Calculations on Hf on Zr's site next to interstitial O in monoclinic ZrO2 in P21/c (charge -1, spin 1/2, about C1 symmetry, nucleus: Zr with 8 O at 2.07 to 2.33 Å, 2.11 Å from the atom with the most spin) with DD-PBE0 on HSE06 geometries (remark: this charge is never the stable one; the isotropic part is numerically unsure by about 3 MHz; the isotropic part lacks core polarization) yield an isotropic ⁹¹Zr hyperfine coupling a of 14.9 MHz.